DFT results

| crystal | space group | case | functional | remark | specific surface energy [J m-2] |
|---|---|---|---|---|---|
| MoCo2Pt (1 0 0) | No. 119 | 7.3 Å film | BLYP | doubtful: it includes the strain energy of another functional's geometry | 2.18 |